Calculated properties

Crystal  Space group  Case  Functional  Remark  Result
Cs<sub>3</sub>IO<sub>5</sub>  Cmcm  -  r²SCANh  -  ε(0) 8.3
Zr<sub>4</sub>BN<sub>3</sub>  Pm-3m  -  PBEsol  -  electron-phonon resistivity at 300 K 20.5 μΩ·cm
In<sub>8</sub>BiAs<sub>7</sub>  F-43m  -  HSE06 with spin-orbit coupling  -  E<sub>g</sub> (HSE06+SOC) 0.00 eV; E<sub>inv</sub> (HSE06, negative for inverted bands) -0.39 eV
Ti<sub>5</sub>TaC<sub>6</sub>  C2/m  -  r2SCAN  -  V/N 10.3 Å³ per atom
ZnBeTe<sub>2</sub>  P-4m2  temperature: 900, carriers: electrons, doping: 19  phonons at Γ and the response to a field (r²SCAN+rVV10)  -  total (electronic + ionic) dielectric constant passed to AMSET 9.3; ħω_po 33 meV
YGa<sub>3</sub>N<sub>4</sub>  Cm  -  r2SCAN  -  lattice thermal conductivity κ<sub>a</sub> at 300 K from r2SCAN BTE calculations 20.72 W m⁻¹ K⁻¹; κ<sub>ph</sub>(300 K) parallel to b from the Peierls–Boltzmann equation at the r²SCAN level 35.36 W m⁻¹ K⁻¹; lattice thermal conductivity κ<sub>L</sub> in the c direction at 300 K from the phonon BTE with the r2SCAN functional 17.77 W m⁻¹ K⁻¹; thermal-conductivity-weighted median phonon mean free path at 300 K from r2SCAN BTE calculations 54.8 nm; isotopically pure average lattice thermal conductivity at 300 K (r2SCAN, BTE) 24.72 W m⁻¹ K⁻¹; Γ<sub>4ph</sub>/Γ<sub>total</sub> of heat-carrying phonons at 300 K (r2SCAN, BTE) 3.0 %
X2-scandium monosilicate  -  -  r²SCAN+rVV10  -  shear modulus 66 GPa; Young modulus 168 GPa
In<sub>2</sub>SnBi<sub>2</sub>  C2/m  -  r²SCAN+rVV10, from the Fermi surface  -  average Drude plasma frequency 7.96 eV
CuTi<sub>2</sub>O<sub>2</sub>(PO<sub>4</sub>)<sub>2</sub>  P2<sub>1</sub>/c  -  r²SCAN+U  the magnetic order is undecided  maximum local magnetic moment 0.73 μ_B; saturation magnetisation μ_0M_s 0.00 T; energy by which FM order is favored over the best competing order 0.0 meV per magnetic atom
KSbB<sub>2</sub>O<sub>6</sub>  Cc  -  Boltzmann equation in r²SCAN  -  relative coherence contribution to the lattice thermal conductivity at 300 K (BTE, r2SCAN) 20.64 %; max-to-min anisotropy ratio of the phonon thermal conductivity at 300 K from r²SCAN BTE calculations 1.72; lattice contribution to the thermal conductivity along the least conducting axis at 300 K, calculated by solving the BTE with the r²SCAN functional 1.51 W m⁻¹ K⁻¹; average phonon linewidth-to-frequency ratio at 300 K from the Boltzmann transport equation with r2SCAN 4.37 %; orientationally averaged κ<sub>lat</sub> at 300 K from r2SCAN 1.93 W m⁻¹ K⁻¹
ordered V<sub>3</sub>Ge<sub>0.5</sub>Si<sub>0.5</sub>  Pm-3  -  r2SCAN  -  V/N 13.0 Å³ per atom
Mg<sub>3</sub>MoO<sub>6</sub>  R-3  (01-12) face  r2SCAN  -  E<sub>surf</sub> 1.10 J/m2
Sr<sub>11</sub>In<sub>3</sub>Ga<sub>4</sub>  Fm-3m  -  PBEsol  -  net magnetic moment μ 0.00 Bohr magnetons per atom
BaGdCl<sub>5</sub>  C2/c  (111) face  r2SCAN  -  valence band maximum below the vacuum level 7.67 eV
HgGaSbTe  R3m  (01-18) surface  r2SCAN  -  E<sub>surf</sub> 0.33 J/m2
Sr<sub>3</sub>Ga<sub>2</sub>O<sub>6</sub>  Pbcn  -  r2SCAN  -  shear modulus 23 GPa; Young modulus 63 GPa
α-copper(II) orthovanadate  -  gap: own, wavelength: 193, period: 100, width: 30, height: 150  Meep, on r²SCAN+U  -  WGP extinction ratio at 193 nm 30.4 dB; WGP transmission T (λ = 193 nm) 28 %
Mg<sub>4</sub>In<sub>2</sub>N  I4<sub>1</sub>/amd  temperature: 300  PET-OMAD, anharmonic (SCPH), static frequency at 300 K, on a structure that the potential relaxed and DFT didn't  -  static-limit frequency of the softest q = 0 optical phonon at 300 K from SCPH with a machine-learned force field 62 cm-1
ScZrN<sub>2</sub>  P4/mmm  spin-orbit: if heavy  anisotropic Eliashberg theory in r²SCAN  -  anisotropic Migdal–Eliashberg critical temperature T<sub>c</sub> (r²SCAN, SOC-corrected where applicable) 2.1 K
Y<sub>2</sub>GeI<sub>2</sub>  R-3m  -  r²SCAN+D4  -  density 5.08 g/cc; energy above the lowest-energy combination of other phases -58 meV/atom
Hf<sub>2</sub>Pd  I4/mmm  -  r2SCAN  -  density 13.37 g/cc; energy above the lowest-energy combination of other phases -47 meV/atom; cohesive energy per atom 6.18 eV/atom; electronic density of states at the Fermi level N(E<sub>F</sub>) 0.57 per eV per atom
Bi<sub>12</sub>ZrO<sub>20</sub> sillenite  -  -  r²SCANh  -  calculated VBM–CBM gap 3.42 eV
orthorhombic ErFe2Al  Pmma  -  r2SCAN  4f moments left out; the magnetic order is undecided  maximum local magnetic moment 2.46 μ_B; saturation magnetisation μ_0M_s 0.73 T; absolute spin polarisation at the Fermi level 14 %; energy by which FM order is favored over the best competing order 3 meV per magnetic atom
Ti<sub>2</sub>V<sub>3</sub>C<sub>4</sub>  C2/m  (31-2) face  r2SCAN  -  E<sub>surf</sub> 1.81 J/m2